Simulation summary

| Formula | System | Functional | Remark | Result |
|---|---|---|---|---|
| an extra N atom in amorphous W2N | in one cell, at the most stable site, with nearby atoms W 2.02, W 2.08, W 2.09, W 2.09 Å away, without zero-point energy | DFT-r2SCAN | not checked against measurements; the glass itself settled at a site, which makes this unsure; a learned potential made the glass | solution energy per atom at the energetically most favourable site, relative to N2(g) -1.39 eV |
| single H atom inserted into amorphous TiSi | mean over cells, without zero-point energy | DFT-r2SCAN | not checked against measurements; a learned potential made the glass | solution energy per atom at the energetically most favourable site, relative to H2(g) -0.50 eV |
| single O atom inserted into amorphous WSi2 | in one cell, at the most stable site, with nearby atoms Si 1.70, Si 1.75, Si 1.91 Å away, without zero-point energy | DFT-r2SCAN | not checked against measurements; a learned potential made the glass | energy change per atom on dissolving from triplet O2 gas into the most stable site -2.99 eV |
| an extra O atom in amorphous Ru37Ta37N26 | mean over cells, without zero-point energy | PBEsol on rescaled r²SCAN geometries | not checked against measurements; a learned potential made the glass | energy change per atom on dissolving from triplet O2 gas into the most stable site -3.31 eV |